Relaxed structures from a DFT study of HCl adsorbed on Si-terminated NiSi2(111) precovered with 9.5 Cl per nm²

They can include metastable forms and reference structures, such as a clean host or a free molecule. Learned potentials proposed many of the starting structures, and made any amorphous part.

A slab (Cl12HNi36Si72), relaxed in rev-vdW-DF2 with the first 54 atoms held:
121
Lattice="11.5344 0 0 -5.7672 9.9891 0 0 0 30" pbc="T T F"
Si 0 2.22 6
Si 3.845 2.22 6
Si 7.69 2.22 6
Si -1.922 5.55 6
Si 1.922 5.55 6
Si 5.767 5.55 6
Si -3.845 8.879 6
Si 0 8.879 6
Si 3.845 8.879 6
Ni 1.922 1.11 6.785
Ni 5.767 1.11 6.785
Ni 9.612 1.11 6.785
Ni 0 4.44 6.785
Ni 3.845 4.44 6.785
Ni 7.69 4.44 6.785
Ni -1.922 7.769 6.785
Ni 1.922 7.769 6.785
Ni 5.767 7.769 6.785
Si 0 0 7.57
Si 3.845 0 7.57
Si 7.69 0 7.57
Si -1.922 3.33 7.57
Si 1.922 3.33 7.57
Si 5.767 3.33 7.57
Si -3.845 6.659 7.57
Si 0 6.659 7.57
Si 3.845 6.659 7.57
Si 1.922 1.11 9.139
Si 5.767 1.11 9.139
Si 9.612 1.11 9.139
Si 0 4.44 9.139
Si 3.845 4.44 9.139
Si 7.69 4.44 9.139
Si -1.922 7.769 9.139
Si 1.922 7.769 9.139
Si 5.767 7.769 9.139
Ni 0 0 9.924
Ni 3.845 0 9.924
Ni 7.69 0 9.924
Ni -1.922 3.33 9.924
Ni 1.922 3.33 9.924
Ni 5.767 3.33 9.924
Ni -3.845 6.659 9.924
Ni 0 6.659 9.924
Ni 3.845 6.659 9.924
Si 0 2.22 10.709
Si 3.845 2.22 10.709
Si 7.69 2.22 10.709
Si -1.922 5.55 10.709
Si 1.922 5.55 10.709
Si 5.767 5.55 10.709
Si -3.845 8.879 10.709
Si 0 8.879 10.709
Si 3.845 8.879 10.709
Si 0.026 0.002 12.292
Si -1.91 3.312 12.29
Si 1.946 3.332 12.27
Si 5.781 3.305 12.278
Si -3.821 6.634 12.31
Si 0.03 6.643 12.309
Si 3.892 6.644 12.287
Si -1.893 9.987 12.288
Si 1.951 9.986 12.294
Ni 0.025 2.222 13.03
Ni 3.845 2.212 13.019
Ni 7.695 2.208 13.036
Ni 1.982 5.548 13.005
Ni 0.035 8.891 13.045
Ni 3.882 8.879 13.04
Ni -1.903 5.508 13.075
Ni 5.797 5.5 13.067
Ni -3.823 8.886 13.058
Si 9.627 1.127 13.824
Si 5.787 7.729 13.773
Si -1.883 7.758 13.754
Si 1.957 7.763 13.835
Si 1.941 1.117 13.89
Si 5.765 1.13 13.904
Si 0.069 4.432 13.862
Si 3.88 4.404 13.941
Si 7.715 4.394 13.936
Si 0.086 2.211 15.441
Si 3.795 2.198 15.405
Si 2.042 5.566 15.382
Si 7.689 2.191 15.479
Si 5.81 5.414 15.53
Si -1.778 5.494 15.537
Si -3.794 8.812 15.496
Si 3.891 8.849 15.488
Si 0.085 8.891 15.502
Ni -1.823 7.727 15.974
Ni 5.804 7.668 15.993
Ni 9.648 1.103 16.055
Ni 0.199 4.444 16.133
Ni 1.993 7.753 16.099
Ni 1.933 0.976 16.171
Ni 5.741 1.133 16.18
Ni 7.867 4.409 16.213
Ni 3.857 4.36 16.283
Si -3.745 6.687 16.859
Si -1.835 9.866 16.936
Si 5.716 9.858 16.892
Si 7.721 0.002 16.999
Si -1.66 3.272 16.974
Si 3.907 6.628 16.99
Si 0.089 6.665 16.954
Si 5.211 2.942 17.601
Si 1.953 4.004 17.597
Cl 1.821 1.954 18.233
Cl 7.044 3.882 18.279
Cl -3.769 6.881 18.913
Cl -1.474 3.238 19.046
Cl 4.261 6.756 19.022
Cl -0.286 6.855 18.974
Cl -1.93 9.613 18.983
Cl 5.577 9.725 18.954
Cl 7.713 0.054 19.073
Cl 1.898 4.693 19.549
Cl 4.657 2.653 19.621
H 5.572 4.439 21.024
Cl 6.127 5.249 21.875

A slab (Cl12HNi36Si72), relaxed in rev-vdW-DF2 with the first 54 atoms held:
121
Lattice="11.5344 0 0 -5.7672 9.9891 0 0 0 30" pbc="T T F"
Si 0 2.22 6
Si 3.845 2.22 6
Si 7.69 2.22 6
Si -1.922 5.55 6
Si 1.922 5.55 6
Si 5.767 5.55 6
Si -3.845 8.879 6
Si 0 8.879 6
Si 3.845 8.879 6
Ni 1.922 1.11 6.785
Ni 5.767 1.11 6.785
Ni 9.612 1.11 6.785
Ni 0 4.44 6.785
Ni 3.845 4.44 6.785
Ni 7.69 4.44 6.785
Ni -1.922 7.769 6.785
Ni 1.922 7.769 6.785
Ni 5.767 7.769 6.785
Si 0 0 7.57
Si 3.845 0 7.57
Si 7.69 0 7.57
Si -1.922 3.33 7.57
Si 1.922 3.33 7.57
Si 5.767 3.33 7.57
Si -3.845 6.659 7.57
Si 0 6.659 7.57
Si 3.845 6.659 7.57
Si 1.922 1.11 9.139
Si 5.767 1.11 9.139
Si 9.612 1.11 9.139
Si 0 4.44 9.139
Si 3.845 4.44 9.139
Si 7.69 4.44 9.139
Si -1.922 7.769 9.139
Si 1.922 7.769 9.139
Si 5.767 7.769 9.139
Ni 0 0 9.924
Ni 3.845 0 9.924
Ni 7.69 0 9.924
Ni -1.922 3.33 9.924
Ni 1.922 3.33 9.924
Ni 5.767 3.33 9.924
Ni -3.845 6.659 9.924
Ni 0 6.659 9.924
Ni 3.845 6.659 9.924
Si 0 2.22 10.709
Si 3.845 2.22 10.709
Si 7.69 2.22 10.709
Si -1.922 5.55 10.709
Si 1.922 5.55 10.709
Si 5.767 5.55 10.709
Si -3.845 8.879 10.709
Si 0 8.879 10.709
Si 3.845 8.879 10.709
Si -1.907 3.306 12.29
Si 1.952 3.315 12.324
Si 5.796 3.294 12.291
Si -3.819 6.637 12.288
Si 0.043 6.65 12.289
Si 3.875 6.667 12.291
Si -1.881 9.947 12.297
Si -5.745 9.978 12.283
Si 1.95 9.974 12.27
Ni 7.714 2.183 13.049
Ni -1.889 5.539 13.022
Ni 5.796 5.524 13.012
Ni -3.821 8.845 13.025
Ni 3.869 8.895 13.036
Ni -0.008 2.198 13.051
Ni 3.9 2.158 13.051
Ni 1.967 5.576 13.067
Ni 0.063 8.854 13.06
Si 1.935 1.081 13.776
Si 0.032 4.432 13.784
Si 3.88 4.405 13.773
Si 7.727 4.404 13.782
Si -1.872 7.764 13.804
Si 5.766 7.756 13.811
Si 5.822 1.061 13.927
Si 9.616 1.094 13.962
Si 1.981 7.783 13.95
Si 5.84 5.503 15.427
Si 3.869 8.902 15.45
Si 3.845 2.122 15.503
Si -0.016 2.205 15.513
Si 7.706 2.17 15.476
Si -1.859 5.542 15.461
Si 2.025 5.526 15.539
Si -3.844 8.815 15.458
Si 0.09 8.837 15.499
Ni 1.879 1.055 16.008
Ni 3.92 4.329 16
Ni 0.08 4.439 16.018
Ni 7.772 4.421 16.015
Ni -1.886 7.752 16.038
Ni 5.771 7.719 16.059
Ni 5.752 1.079 16.213
Ni 9.61 1.119 16.314
Ni 2.035 7.702 16.251
Si 1.96 3.272 16.89
Si -1.845 3.41 16.946
Si 5.835 3.401 16.911
Si -3.804 6.637 16.933
Si 0.005 6.609 16.936
Si -2.044 9.921 16.916
Si 4.037 6.447 16.973
Si -5.711 9.919 16.968
Si 8.591 0.548 18.251
Cl 6.43 0.662 18.343
Cl 2.598 8.426 18.448
Cl 1.942 3.223 18.959
Cl 6.105 3.6 18.96
Cl -1.711 3.763 18.979
Cl 4.115 5.998 19.008
Cl -3.77 6.64 19.015
Cl -0.073 6.694 19.008
Cl -5.565 9.788 19.039
Cl -2.221 9.944 18.988
Cl 8.902 0.969 20.253
H -3.813 8.315 20.942
Cl -3.823 8.764 22.157

A slab (Cl12HNi36Si72), relaxed in rev-vdW-DF2 with the first 54 atoms held:
121
Lattice="11.5344 0 0 -5.7672 9.9891 0 0 0 30" pbc="T T F"
Si 0 2.22 6
Si 3.845 2.22 6
Si 7.69 2.22 6
Si -1.922 5.55 6
Si 1.922 5.55 6
Si 5.767 5.55 6
Si -3.845 8.879 6
Si 0 8.879 6
Si 3.845 8.879 6
Ni 1.922 1.11 6.785
Ni 5.767 1.11 6.785
Ni 9.612 1.11 6.785
Ni 0 4.44 6.785
Ni 3.845 4.44 6.785
Ni 7.69 4.44 6.785
Ni -1.922 7.769 6.785
Ni 1.922 7.769 6.785
Ni 5.767 7.769 6.785
Si 0 0 7.57
Si 3.845 0 7.57
Si 7.69 0 7.57
Si -1.922 3.33 7.57
Si 1.922 3.33 7.57
Si 5.767 3.33 7.57
Si -3.845 6.659 7.57
Si 0 6.659 7.57
Si 3.845 6.659 7.57
Si 1.922 1.11 9.139
Si 5.767 1.11 9.139
Si 9.612 1.11 9.139
Si 0 4.44 9.139
Si 3.845 4.44 9.139
Si 7.69 4.44 9.139
Si -1.922 7.769 9.139
Si 1.922 7.769 9.139
Si 5.767 7.769 9.139
Ni 0 0 9.924
Ni 3.845 0 9.924
Ni 7.69 0 9.924
Ni -1.922 3.33 9.924
Ni 1.922 3.33 9.924
Ni 5.767 3.33 9.924
Ni -3.845 6.659 9.924
Ni 0 6.659 9.924
Ni 3.845 6.659 9.924
Si 0 2.22 10.709
Si 3.845 2.22 10.709
Si 7.69 2.22 10.709
Si -1.922 5.55 10.709
Si 1.922 5.55 10.709
Si 5.767 5.55 10.709
Si -3.845 8.879 10.709
Si 0 8.879 10.709
Si 3.845 8.879 10.709
Si 0.025 0.002 12.292
Si -1.911 3.312 12.29
Si 1.945 3.332 12.27
Si 5.781 3.305 12.278
Si -3.821 6.634 12.31
Si 0.03 6.643 12.309
Si 3.892 6.644 12.287
Si -1.893 9.987 12.288
Si 1.951 9.986 12.294
Ni 0.025 2.222 13.03
Ni 3.845 2.212 13.019
Ni 7.695 2.208 13.036
Ni 1.982 5.548 13.005
Ni 0.035 8.891 13.045
Ni 3.881 8.88 13.04
Ni -1.903 5.508 13.075
Ni 5.797 5.5 13.067
Ni -3.823 8.886 13.058
Si 9.627 1.127 13.824
Si 5.787 7.729 13.773
Si -1.883 7.758 13.754
Si 1.956 7.763 13.834
Si 1.94 1.117 13.89
Si 5.764 1.13 13.904
Si 0.069 4.432 13.862
Si 3.88 4.404 13.941
Si 7.714 4.394 13.936
Si 0.085 2.211 15.441
Si 3.795 2.198 15.405
Si 2.042 5.567 15.382
Si 7.689 2.19 15.479
Si 5.81 5.414 15.53
Si -1.778 5.494 15.537
Si -3.795 8.812 15.496
Si 3.89 8.849 15.488
Si 0.085 8.891 15.502
Ni -1.823 7.727 15.974
Ni 5.804 7.668 15.994
Ni 9.648 1.103 16.055
Ni 0.199 4.444 16.133
Ni 1.992 7.754 16.099
Ni 1.933 0.976 16.171
Ni 5.74 1.133 16.18
Ni 7.867 4.409 16.213
Ni 3.857 4.36 16.283
Si -3.745 6.687 16.86
Si -1.836 9.866 16.936
Si 5.716 9.858 16.892
Si 7.72 0.002 16.999
Si -1.66 3.272 16.974
Si 3.906 6.628 16.989
Si 0.089 6.665 16.954
Si 5.211 2.942 17.601
Si 1.953 4.004 17.597
Cl 1.822 1.954 18.233
Cl 7.044 3.881 18.279
Cl -3.771 6.88 18.913
Cl -1.473 3.237 19.046
Cl 4.256 6.76 19.022
Cl -0.286 6.855 18.974
Cl -1.931 9.613 18.982
Cl 5.578 9.725 18.954
Cl 7.713 0.054 19.072
Cl 4.657 2.653 19.62
Cl 1.898 4.692 19.55
H 5.576 4.435 21.024
Cl 6.119 5.251 21.878

A slab (Cl12HNi36Si72), relaxed in rev-vdW-DF2 with the first 54 atoms held:
121
Lattice="11.5344 0 0 -5.7672 9.9891 0 0 0 30" pbc="T T F"
Si 0 2.22 6
Si 3.845 2.22 6
Si 7.69 2.22 6
Si -1.922 5.55 6
Si 1.922 5.55 6
Si 5.767 5.55 6
Si -3.845 8.879 6
Si 0 8.879 6
Si 3.845 8.879 6
Ni 1.922 1.11 6.785
Ni 5.767 1.11 6.785
Ni 9.612 1.11 6.785
Ni 0 4.44 6.785
Ni 3.845 4.44 6.785
Ni 7.69 4.44 6.785
Ni -1.922 7.769 6.785
Ni 1.922 7.769 6.785
Ni 5.767 7.769 6.785
Si 0 0 7.57
Si 3.845 0 7.57
Si 7.69 0 7.57
Si -1.922 3.33 7.57
Si 1.922 3.33 7.57
Si 5.767 3.33 7.57
Si -3.845 6.659 7.57
Si 0 6.659 7.57
Si 3.845 6.659 7.57
Si 1.922 1.11 9.139
Si 5.767 1.11 9.139
Si 9.612 1.11 9.139
Si 0 4.44 9.139
Si 3.845 4.44 9.139
Si 7.69 4.44 9.139
Si -1.922 7.769 9.139
Si 1.922 7.769 9.139
Si 5.767 7.769 9.139
Ni 0 0 9.924
Ni 3.845 0 9.924
Ni 7.69 0 9.924
Ni -1.922 3.33 9.924
Ni 1.922 3.33 9.924
Ni 5.767 3.33 9.924
Ni -3.845 6.659 9.924
Ni 0 6.659 9.924
Ni 3.845 6.659 9.924
Si 0 2.22 10.709
Si 3.845 2.22 10.709
Si 7.69 2.22 10.709
Si -1.922 5.55 10.709
Si 1.922 5.55 10.709
Si 5.767 5.55 10.709
Si -3.845 8.879 10.709
Si 0 8.879 10.709
Si 3.845 8.879 10.709
Si 0.025 0.003 12.292
Si -1.911 3.313 12.29
Si 1.946 3.333 12.271
Si 5.781 3.305 12.278
Si -3.822 6.634 12.309
Si 0.03 6.643 12.308
Si 3.892 6.644 12.287
Si -1.893 9.987 12.289
Si 1.951 9.986 12.294
Ni 0.024 2.223 13.028
Ni 3.846 2.212 13.021
Ni 7.696 2.207 13.035
Ni 1.981 5.55 13.005
Ni 0.035 8.89 13.045
Ni 3.882 8.88 13.04
Ni -1.903 5.508 13.074
Ni 5.797 5.5 13.066
Ni -3.823 8.886 13.058
Si 9.627 1.126 13.823
Si 5.786 7.729 13.776
Si -1.884 7.758 13.754
Si 1.957 7.764 13.837
Si 1.94 1.118 13.888
Si 5.765 1.129 13.905
Si 0.069 4.434 13.861
Si 3.88 4.405 13.942
Si 7.714 4.394 13.937
Si 0.085 2.213 15.439
Si 3.798 2.199 15.409
Si 2.043 5.568 15.383
Si 7.69 2.19 15.479
Si 5.809 5.413 15.531
Si -1.78 5.494 15.536
Si -3.797 8.812 15.496
Si 3.892 8.848 15.486
Si 0.083 8.888 15.501
Ni -1.826 7.726 15.974
Ni 5.803 7.667 15.997
Ni 9.649 1.103 16.055
Ni 0.198 4.446 16.131
Ni 1.994 7.756 16.104
Ni 1.931 0.978 16.168
Ni 5.743 1.13 16.182
Ni 7.866 4.408 16.214
Ni 3.856 4.36 16.284
Si -3.748 6.685 16.864
Si -1.839 9.868 16.929
Si 5.716 9.857 16.892
Si 7.721 0.004 16.995
Si -1.66 3.272 16.973
Si 3.908 6.627 16.997
Si 0.088 6.665 16.951
Si 5.203 2.936 17.617
Si 1.952 4.005 17.598
Cl 1.814 1.956 18.23
Cl 7.041 3.88 18.275
Cl -3.762 6.877 18.921
Cl -1.471 3.239 19.045
Cl 4.254 6.756 19.032
Cl -0.287 6.861 18.972
Cl -1.95 9.612 18.974
Cl 5.585 9.722 18.955
Cl 7.762 0.087 19.082
Cl 1.889 4.694 19.548
Cl 4.657 2.655 19.616
H 0.344 9.258 20.884
Cl -0.108 8.976 22.065

A slab (Cl12HNi36Si72), relaxed in rev-vdW-DF2 with the first 54 atoms held:
121
Lattice="11.5344 0 0 -5.7672 9.9891 0 0 0 30" pbc="T T F"
Si 0 2.22 6
Si 3.845 2.22 6
Si 7.69 2.22 6
Si -1.922 5.55 6
Si 1.922 5.55 6
Si 5.767 5.55 6
Si -3.845 8.879 6
Si 0 8.879 6
Si 3.845 8.879 6
Ni 1.922 1.11 6.785
Ni 5.767 1.11 6.785
Ni 9.612 1.11 6.785
Ni 0 4.44 6.785
Ni 3.845 4.44 6.785
Ni 7.69 4.44 6.785
Ni -1.922 7.769 6.785
Ni 1.922 7.769 6.785
Ni 5.767 7.769 6.785
Si 0 0 7.57
Si 3.845 0 7.57
Si 7.69 0 7.57
Si -1.922 3.33 7.57
Si 1.922 3.33 7.57
Si 5.767 3.33 7.57
Si -3.845 6.659 7.57
Si 0 6.659 7.57
Si 3.845 6.659 7.57
Si 1.922 1.11 9.139
Si 5.767 1.11 9.139
Si 9.612 1.11 9.139
Si 0 4.44 9.139
Si 3.845 4.44 9.139
Si 7.69 4.44 9.139
Si -1.922 7.769 9.139
Si 1.922 7.769 9.139
Si 5.767 7.769 9.139
Ni 0 0 9.924
Ni 3.845 0 9.924
Ni 7.69 0 9.924
Ni -1.922 3.33 9.924
Ni 1.922 3.33 9.924
Ni 5.767 3.33 9.924
Ni -3.845 6.659 9.924
Ni 0 6.659 9.924
Ni 3.845 6.659 9.924
Si 0 2.22 10.709
Si 3.845 2.22 10.709
Si 7.69 2.22 10.709
Si -1.922 5.55 10.709
Si 1.922 5.55 10.709
Si 5.767 5.55 10.709
Si -3.845 8.879 10.709
Si 0 8.879 10.709
Si 3.845 8.879 10.709
Si 0.026 0.002 12.292
Si -1.91 3.313 12.29
Si 1.946 3.332 12.27
Si 5.781 3.305 12.279
Si -3.821 6.634 12.31
Si 0.03 6.644 12.308
Si 3.892 6.644 12.287
Si -1.892 9.987 12.289
Si 1.951 9.987 12.294
Ni 0.025 2.222 13.03
Ni 3.845 2.212 13.021
Ni 7.696 2.209 13.035
Ni 1.981 5.549 13.004
Ni 0.037 8.89 13.047
Ni 3.881 8.879 13.04
Ni -1.902 5.509 13.074
Ni 5.797 5.5 13.066
Ni -3.822 8.886 13.057
Si 9.627 1.126 13.823
Si 5.787 7.729 13.777
Si -1.883 7.758 13.754
Si 1.958 7.762 13.838
Si 1.941 1.117 13.891
Si 5.766 1.131 13.902
Si 0.07 4.433 13.861
Si 3.88 4.405 13.941
Si 7.714 4.396 13.936
Si 0.085 2.211 15.441
Si 3.796 2.199 15.409
Si 2.043 5.566 15.382
Si 7.69 2.193 15.479
Si 5.809 5.415 15.53
Si -1.777 5.495 15.537
Si -3.791 8.81 15.494
Si 3.891 8.848 15.486
Si 0.089 8.891 15.504
Ni -1.821 7.727 15.973
Ni 5.805 7.67 15.998
Ni 9.647 1.103 16.054
Ni 0.2 4.443 16.132
Ni 1.996 7.752 16.104
Ni 1.932 0.973 16.174
Ni 5.743 1.136 16.176
Ni 7.867 4.412 16.213
Ni 3.856 4.36 16.283
Si -3.746 6.688 16.861
Si -1.832 9.869 16.928
Si 5.715 9.858 16.885
Si 7.72 0.004 16.999
Si -1.662 3.272 16.973
Si 3.911 6.625 17
Si 0.09 6.664 16.956
Si 5.205 2.94 17.616
Si 1.953 4.001 17.598
Cl 1.817 1.949 18.236
Cl 7.042 3.888 18.274
Cl -3.759 6.886 18.921
Cl -1.474 3.239 19.044
Cl 4.269 6.747 19.035
Cl -0.289 6.854 18.975
Cl -1.912 9.617 18.974
Cl 5.522 9.751 18.959
Cl 7.701 0.055 19.072
Cl 1.891 4.692 19.547
Cl 4.655 2.667 19.613
H -4.339 9.239 20.805
Cl -3.859 9.093 21.999
